{"formula": "La3CuSnS7", "sg": "P63", "xc": "r2SCAN", "formation energy [eV/atom]": -1.80}